DFT results

When Ag₃BiTe₃ in R3̄ is calculated with r2SCAN+rVV10 shifted to the HSE06 gap, the long-wavelength index of refraction is 4.36, the electronic dielectric constant is 19.0, the 589 nm refractive index is 4.98, the birefringence in the long-wavelength limit is 0.227, the birefringence at a wavelength of 589 nm is 1.050 and the E_onset (direct absorption, α = 1/μm) is 1.41 eV.

When KCrO₃(IO₃) in P2₁/c is calculated with r2SCAN+rVV10 shifted to the HSE06 gap, the long-wavelength index of refraction is 2.02, the electronic dielectric constant is 4.07, the 589 nm refractive index is 2.09, the birefringence in the long-wavelength limit is 0.105, the birefringence at a wavelength of 589 nm is 0.119 and the reciprocal dispersive power is 19.

We ran r2SCAN+rVV10 shifted to the HSE06 gap on RbCaTmBr₆ in P3̄1c and found that its long-wavelength index of refraction is 1.72, its electronic dielectric constant is 2.95, its 589 nm refractive index is 1.75, its birefringence in the long-wavelength limit is 0.008, its birefringence at a wavelength of 589 nm is 0.009 and its reciprocal dispersive power is 34.

We ran r2SCAN+rVV10 shifted to the HSE06 gap on Tl₃AtBr₂ in Immm and found that its long-wavelength index of refraction is 2.36, its electronic dielectric constant is 5.58, its 589 nm refractive index is 2.57, its birefringence in the long-wavelength limit is 0.025, its birefringence at a wavelength of 589 nm is 0.064 and its E_onset (direct absorption, α = 1/μm) is 2.39 eV.